formula, symmetry, system, method, remark, result
SrLi2S2, "P-3m1, No. 164", -, WC, -, heat of formation -1.79 eV/atom
NiSiO3, "R3c, No. 161", -, PET-OMat-S (machine-learned potential), -, bulk modulus B 222 GPa
TeS2, C2, +1.2% biaxial strain in the (100) plane, PET-OMAD-S+D3(BJ) (machine-learned potential), doubtful: it relaxed to a cell whose proportions differ from the given one's by over 8%, average volume per atom 22.4 A^3/atom
ZnK3F6, "P-1, No. 2", -, HSE06, -, average volume per atom 16.8 A^3/atom
PbSn3Te4, "Pm-3m, No. 221", -, r2SCAN+rVV10, doubtful: it includes the strain energy of another functional's geometry, formation energy referenced to the Fm-3m phases of PbTe and SnTe 6.057 meV per atom
PbMgC4N4S4, "I-4, No. 82", -, r2SCAN0, -, average volume per atom 20.3 A^3/atom
BaPd2Sn2, C2/m, +0.8% uniaxial strain along [100], r2SCAN, -, average volume per atom 25.4 A^3/atom
Ga4TeSe2S, "Cm, No. 8", -, SevenNet-0+D3(BJ) (machine-learned potential), -, polycrystalline shear modulus in the Voigt-Reuss-Hill approximation 13.44 GPa; Hill-averaged Young's modulus 34.28 GPa; maximum zone-centre phonon frequency ω_max of the modelled cell 286.7 cm-1; Poisson's ratio (Hill) 0.275